Simulation summary

[LAK] face-centered cubic platinum, substitutional nickel (NiPt), 12.5% Ni: density of states within about 0.4 eV of the Fermi level = 1.069 states/eV per atom, spin polarisation near the Fermi level = -42.65 %, largest spin moment on one atom = 1.186 μB
[DFT (PBE)] C2 Mo1 Si1 (P3m1, no. 156), neutral native carbon interstitial (C_i), 32-atom cell: density of states within about 0.4 eV of the Fermi level = 0.353 states/eV per atom